| compound | system | functional | length of the new Ga-F bond in the product [Å] |
|---|---|---|---|
| bare GaAs(110) slab | etch step *Ga + *AsH2 + HF(g) → *Ga-F + AsH3(g) (HF turning AsH2 into AsH3; once the site has reacted with 2 HF), periodic slab with a lateral area of 1.35 nm² | r²SCAN+rVV10 | 1.81 |